First-principles data

V2CoIrSi2 (P-4m2, no. 115) by SevenNet-0 (machine-learned potential) (remark: without LO-TO splitting) -> maximum zone-center phonon frequency (no LO-TO splitting) 354 cm⁻¹
Cs2HfF4Cl2 (C2/m, no. 12) by PET-MAD-S 1.6 (machine-learned potential) (remark: without LO-TO splitting) -> maximum zone-center phonon frequency (no LO-TO splitting) 552 cm⁻¹
Ni2Ga2Se5 (P-3m1, no. 164) by LDA (remark: without LO-TO splitting) -> maximum zone-center phonon frequency (no LO-TO splitting) 300 cm⁻¹
RbBrF2 (R-3m) by r2SCAN (remark: without LO-TO splitting) -> maximum zone-center phonon frequency (no LO-TO splitting) 455 cm⁻¹
La3Cd2Sn2 (Immm, no. 71) by MACE-MPA-0 (machine-learned potential) (remark: without LO-TO splitting) -> maximum zone-center phonon frequency (no LO-TO splitting) 166 cm⁻¹
RbNa2Ag3P2 (R-3m, no. 166) by PET-OMAD-S (machine-learned potential) (remark: without LO-TO splitting) -> maximum zone-center phonon frequency (no LO-TO splitting) 326 cm⁻¹
Re3Si (Fm-3m, no. 225) by PBEsol (remark: without LO-TO splitting) -> maximum zone-center phonon frequency (no LO-TO splitting) 249 cm⁻¹
Y5N3O3 (Pmm2, no. 25) by PBEsol (remark: without LO-TO splitting) -> maximum zone-center phonon frequency (no LO-TO splitting) 703 cm⁻¹
MnRuGe (P63/mmc, no. 194) by PBEsol (remark: without LO-TO splitting) -> maximum zone-center phonon frequency (no LO-TO splitting) 276 cm⁻¹
Cu3Ga2 (P-3m1, no. 164) by PET-MAD-S 1.6 (machine-learned potential) (remark: without LO-TO splitting) -> maximum zone-center phonon frequency (no LO-TO splitting) 257 cm⁻¹
CaTiBr5 (C2/c, no. 15) by PBEsol (remark: without LO-TO splitting) -> maximum zone-center phonon frequency (no LO-TO splitting) 259 cm⁻¹
C12H10Br2ZnN2O4 (P-1) by MACE-MPA-0+D3(BJ) (machine-learned potential) (remark: without LO-TO splitting) -> maximum zone-center phonon frequency (no LO-TO splitting) 3123 cm⁻¹
YRh2GaSi (P4/nmm) by HSE06 (remark: without LO-TO splitting) -> maximum zone-center phonon frequency (no LO-TO splitting) 433 cm⁻¹
Ba2MnB2O6 (R-3m, no. 166) by SevenNet-l3i5 (machine-learned potential) (remark: not the ground state; without LO-TO splitting) -> maximum zone-center phonon frequency (no LO-TO splitting) 1172 cm⁻¹
Tl2TeCl4Br2 (I4/mmm) by PBEsol (remark: without LO-TO splitting) -> maximum zone-center phonon frequency (no LO-TO splitting) 283 cm⁻¹
C14H4Se12 (P21, no. 4) by rVV10 (remark: without LO-TO splitting) -> maximum zone-center phonon frequency (no LO-TO splitting) 3074 cm⁻¹
V8Ru3Pd (P4/mmm, no. 123) by PET-OMat-S (machine-learned potential) (remark: without LO-TO splitting) -> maximum zone-center phonon frequency (no LO-TO splitting) 346 cm⁻¹
V6CuTeSe (P-6) by SevenNet-l3i5 (machine-learned potential) (remark: doubtful: it relaxed to a cell whose proportions differ from the given one's by over 8%; without LO-TO splitting) -> maximum zone-center phonon frequency (no LO-TO splitting) 300 cm⁻¹
TlTe (I4/mcm, no. 140) by PBEsol (remark: without LO-TO splitting) -> maximum zone-center phonon frequency (no LO-TO splitting) 144 cm⁻¹
CoAgAl2 (Fm-3m, no. 225) by PET-OMat-S (machine-learned potential) (remark: without LO-TO splitting) -> maximum zone-center phonon frequency (no LO-TO splitting) 272 cm⁻¹
HfZrTi2Mn2Ru2 (P-4m2, no. 115) by SevenNet-l3i5 (machine-learned potential) (remark: without LO-TO splitting) -> maximum zone-center phonon frequency (no LO-TO splitting) 258 cm⁻¹
ZrCoZn5 (P4/mmm, no. 123) by MACE-MPA-0 (machine-learned potential) (remark: without LO-TO splitting) -> maximum zone-center phonon frequency (no LO-TO splitting) 237 cm⁻¹
antiperovskite Ba3SnO (Pm-3m, no. 221), uniaxial strain ∥ [001]: +3% by PBEsol (remark: without LO-TO splitting) -> maximum zone-center phonon frequency (no LO-TO splitting) 176 cm⁻¹
Ti3Au2In (P4/mmm, no. 123) by PET-OMat-S (machine-learned potential) (remark: without LO-TO splitting) -> maximum zone-center phonon frequency (no LO-TO splitting) 233 cm⁻¹
Na2Li4UO6 (P-3m1, no. 164) by r²SCAN+D3(BJ)-ATM (remark: without LO-TO splitting) -> maximum zone-center phonon frequency (no LO-TO splitting) 760 cm⁻¹
MgHf3N (Pm-3m, no. 221) by LDA (remark: without LO-TO splitting) -> maximum zone-center phonon frequency (no LO-TO splitting) 573 cm⁻¹
CdV2O6 (P-31m, no. 162) by CHGNet 0.3.0 (machine-learned potential) (remark: without LO-TO splitting) -> maximum zone-center phonon frequency (no LO-TO splitting) 661 cm⁻¹
C3H9Br2IS (C2/c), at 4 GPa by PET-MAD-S 1.6 (machine-learned potential) (remark: without LO-TO splitting) -> maximum zone-center phonon frequency (no LO-TO splitting) 3220 cm⁻¹
Li2MgY3S6 (C2/m, no. 12) by HSE06 (remark: without LO-TO splitting) -> maximum zone-center phonon frequency (no LO-TO splitting) 302 cm⁻¹
YIrP (P-6m2, no. 187) by vdW-DF2 (remark: without LO-TO splitting) -> maximum zone-center phonon frequency (no LO-TO splitting) 301 cm⁻¹
LaCuAl (P-6m2, no. 187) by SevenNet-0 (machine-learned potential) (remark: without LO-TO splitting) -> maximum zone-center phonon frequency (no LO-TO splitting) 216 cm⁻¹
Ti3Pt12Cu (P4/mmm, no. 123) by PBEsol (remark: without LO-TO splitting) -> maximum zone-center phonon frequency (no LO-TO splitting) 264 cm⁻¹